Simulation summary

crystal & symmetry & theory & convex hull distance ΔE$_{hull}$ [meV atom⁻¹] & D$_{calc}$ [g cm⁻³] \\
\hline
Co$_2$FeO$_4$ & P4$_1$22, tetragonal & r²SCAN+U & 18 & 5.59 \\